First-principles data

r2SCAN+rVV10 predicts that NaLi2Al3Sb2Te2Br2 (P-4m2) has a density of 3.67 g/cm³, an energy above competing phases of 39 meV/atom and a cohesive energy of 3.34 eV/atom.

r2SCAN+U predicts that GaCrMoO6 (P42nm) has a bulk modulus of 222 GPa.

HSE06 predicts that Ca6RhCu3Zn2As6 (P-62m) has a volume of 20.7 Å³ per atom.

evGW0 from r2SCAN gives W3SeS5 (Cc) a least direct gap by evGW0 of 1.78 eV.